MnCaF6 (space group R-3); r2SCAN+U; elongation of the equilibrium shape: 1.096; flatness of the equilibrium shape: 1; share of the equilibrium shape on its main form of face: 93 %; mean surface energy of the equilibrium shape: 0.37 J/m²; formation energy of a 5 nm particle: -3.168 eV per atom; sphericity of the equilibrium shape: 0.83
alarsite (AlAsO4); a search for surface states (r2SCAN); theoretical semilocal surface band gap: 4.62 eV
rock-salt LaP (space group Fm-3m); DFT (r2SCAN); bulk modulus: 76 GPa; vs experimental value: bulk modulus 67 GPa
ScSmO3 (space group Pnma); r2SCAN+rVV10; density: 6.42 g/cm³; energy above competing phases: -40 meV/atom
CoWB (space group Pnma), (112) surface plane; DFT (r2SCAN) (remark: on (112), with the saddle 0.42 eV below the gas); barrier to splitting gaseous H2O in r2SCAN: 0.00 eV
Al2ZnGeN4 (space group Pmn2_1); r2SCAN, harmonic; lowest optical phonon at Γ (negative if imaginary) by r2SCAN: 141 cm⁻¹; highest phonon at Γ without the LO shift by r2SCAN: 793 cm⁻¹; lowest phonon among the waves that double the cell (negative if imaginary) by r2SCAN: 117 cm⁻¹; most imaginary phonon (negative, or 0 if there is none) by r2SCAN: 0 cm⁻¹; top of the phonon spectrum by r2SCAN: 869 cm⁻¹; mean phonon frequency by r2SCAN: 473 cm⁻¹
Bi16Al31MnP16 (space group C2); r2SCAN+rVV10; formation energy: -0.3 eV per atom
Sr2NiIrO6 (space group I4/m), neutral O vacancy; DFT (r2SCAN); change of the net moment by a vacancy: 0.56 μB
Sn2As2Te5 (space group P-3m1); r2SCAN+rVV10; elongation of the equilibrium shape: 1; flatness of the equilibrium shape: 1.93; share of the equilibrium shape on its main form of face: 46 %; mean surface energy of the equilibrium shape: 0.27 J/m²; formation energy of a 5 nm particle: -0.029 eV per atom; sphericity of the equilibrium shape: 0.85
Al3Co4Fe (space group P4/mmm); DFT (r2SCAN); formation energy: -0.4 eV per atom
Ga8TlPd16Zr7 (space group Fm-3m); DFT (r2SCAN); magnetic moment: 0.0 μB per atom
Mo2Ta5 (space group C2/m); DFT (r2SCAN); theoretical band gap: 0.0 eV